Calculated properties

Within r²SCAN+rVV10, the reaction P-O + HBr → P-Br + H-O of one molecule with one P-O bond in phosphosilicate glass with one P to eight Si (modelled as Si32P4O74) (at one 1.6 Å bond picked for a low transition state, with the attacked P bonded to 4 O, and the leaving O to 2 P at an angle of 133° to the bond, in the product) (remark: the glass is a bond-switching model) is found to have a P···O separation of the attacked centre and the leaving atom of 2.88 Å, a r(P_attacked–Br_molecule) of 2.17 Å, a separation between the incoming molecule's Br and the transferred H of 3.33 Å and a r(leaving O···transferred H) of 1.01 Å.